Simulation summary

Crystal  Case  Theory  Remark  Mean Si–Si back-bond ICOHP before modification (intact bonds, lifted surface Si bonded to 3 added F) [eV]  Mean ICOHP of unbroken backbonds to Si after surface modification (lifted surface Si bound to 3 of the added F atoms) [eV]
Si(110), with one H on each top Si atom, after adsorbing 3.2 HF per nm²  1.25 nm² cell  r²SCAN+rVV10  a rebuilt layer, which a real surface needn't reach; from a provisional projection  -5.58  -6.17